According to r2SCAN+rVV10, tetragonal TlInSe2 [I4/mcm] has a ρ of 7.11 g cm⁻³, a ΔE vs. competing phases of -41 meV per atom and a cohesion energy of 3.27 eV per atom. In experiments on it, the density is 7.18 g/cm³ (tetragonal, single crystal, 293 K).
According to DFT (r2SCAN), triclinic Na4Fe3AlO8 [P1] has a calculated energy band gap of 2.71 eV.
At the DFT (r2SCAN) level, tetragonal FeCo4Ni4 [I4/mmm] shows a modulus of elasticity in shear of 83 GPa and a tensile modulus of 221 GPa.
At the DFT (r2SCAN) level, orthorhombic Mg5Te4S [Immm] shows a calculated energy band gap of 0.85 eV.